DFT results

Crystal	Symmetry	Theory	Remark	Cell volume per atom [Å^3/atom]
Cu<sub>4</sub>ZnCdSi<sub>2</sub>S<sub>4</sub>Se<sub>4</sub>	P1	PBEsol	doubtful: it relaxed to a cell whose proportions differ from the given one's by over 8%	20